DFT results

HfW2C2 (space group R-3m), neutral W-on-Hf antisite, 35-atom cell
functional: MS2
density of states within about 0.4 eV of the Fermi level: 0.432 states/eV per atom

hexagonal Ca2La3Sn3 (space group P63/mcm, hexagonal), neutral Ca vacancy defect, 32-atom supercell, elemental reference states
functional: PET-OMAD-S (machine-learned potential)
defect formation energy: 1.63 eV

monoclinic Tl2ZnI4 (space group P21, monoclinic), neutral Tl vacancy defect (site 1 of 2), 28-atom supercell, elemental reference states
functional: r2SCAN
defect formation energy: 2.42 eV

hexagonal LaPtAs (space group P63/mmc, hexagonal), neutral La vacancy defect (site 1 of 2), 36-atom supercell, elemental reference states
functional: HSE06
remark: doubtful: it includes the strain energy of another functional's geometry
defect formation energy: 5.28 eV

HfZrSnN (space group P-6m2), neutral Hf vacancy, 32-atom cell, from the pure elements
functional: PBEsol
remark: doubtful
defect formation energy: 2.04 eV

YFe4Sn6 (space group I-42m), (001) surface, 14.1 Å film
functional: PBEsol
remark: doubtful
density of states within about 0.2 eV of the Fermi level: 0.763 states/eV per atom
spin polarisation near the Fermi level: -14.28 %
largest spin moment on one atom: 1.880 μB

orthorhombic TiNbO4 (space group Pmma, orthorhombic), neutral O vacancy defect (next to 3 Ti), supercell of 24 atoms
functional: HSEsol
net spin moment of the cell: 4 μB
largest spin moment on one atom: 0.546 μB

CrIrNi (space group P21/m), (010) surface, 8.3 Å film
functional: r2SCAN
work function: 5.24 eV

monoclinic In4SiGeO2 (space group C2, monoclinic)
functional: r2SCAN
volume: 21.5 Å³ per atom

monoclinic Cu2SnTe3 (space group Cm, monoclinic)
functional: SOGGA
density of states within about 0.4 eV of the Fermi level: 0.224 states/eV per atom

cubic MgCo (space group Fd-3m, cubic), neutral native Co interstitial, Mg-rich limit, 24-atom supercell
functional: r²SCAN+rVV10
remark: doubtful: it includes the strain energy of another functional's geometry
defect formation energy: 1.81 eV

cubic ZnCuCr4Se8 (space group F-43m, cubic)
functional: PBEsol
volume: 19.6 Å³ per atom

α-SrSiO3 (space group C2/c, monoclinic), substitutional In impurity at the Sr site (site 2 of 2), 1-in-6 replacement
functional: DD-RSH-CAM
remark: doubtful
computed widest gap near the Fermi level: 3.542 eV

InAsS3, substitutional Si impurity at the As site in a sheet, 1-in-4 replacement
functional: PBEsol
computed widest gap near the Fermi level: 0.579 eV
computed gap between filled and empty levels: 0.000 eV

hcp Au (space group P63/mmc), (11-20) surface, 8.6 Å film
functional: PBEsol
remark: doubtful: the k-mesh, or the interpolation on it, may be too coarse
work function: 5.08 eV
experiment: Au (Fm-3m): work function 5.1 eV (approximate value)

tetragonal Nb8V (space group I4/mmm, tetragonal), neutral Nb vacancy defect (8-fold site), V-rich limit, 27-atom supercell
functional: PET-OMat-S (machine-learned potential)
defect formation energy: 2.58 eV